r2SCAN run on magnesium impurity at the CSL Σ5 (310)[001] symmetric tilt boundary in fcc aluminum, one impurity atom per 1.01 nm² (remark: not checked against measurements) finished: E_seg^FS (substitutional site in bulk Al → most stable site on either fracture surface, negative = bound) = -0.39 eV